Calculated properties

We ran PBEsol ΔSCF on r²SCAN+rVV10 geometries on a surface Mg atom (bonded to 5 O, and to N of the adsorbate; 0.1 Å above the adsorbate-free surface's top heavy atom) beside intact adsorbed SiH3(NMe2) on bare, unpassivated (100) MgO (areal coverage of 0.71 per square nanometer) (remark: its lab check passed, but had no case like this; its calibration, in a metal, may not carry over) and found that its core-level Mg 2p3/2 binding energy (from the vacuum level of the adsorbate-free surface, calibrated to one measured line) is 53.62 eV.
When a Mg atom (bonded to 2 C, and to 2 Ru and 2 Al of the surface) of intact adsorbed MgCp2 on bare RuAl(110) (coverage 1.00 per nm²) is calculated with r²SCAN ΔSCF on r²SCAN+rVV10 geometries (remark: its lab check passed, but had no case like this; partly dissociated, with a bond stretched by over 18%; its calibration, in a metal, may not carry over; at best metastable, as a reacted form is lower), the core-level Mg 2p3/2 binding energy (from the Fermi level, calibrated to one measured line) is 49.85 eV.